First-principles data

Formula; Space group; Method; Shortest interatomic distance involving Pd [Å]
PdNi; C2/m; GGA-PBEsol; 2.551